Crystal	System	Functional	Remark	Shortest Ru-Ir distance [Å]	Bader charge of the Ru solute [e]	Expansion normal to the boundary, relative to the clean one [Å]
Ru at the [1-10]-tilt Σ11 (113) symmetric grain boundary in fcc Ir	substituting for Ir, 2.72 solute atoms per nm²	DFT-r2SCAN	the solute's site lies off the boundary plane	2.66	0.38	-0.01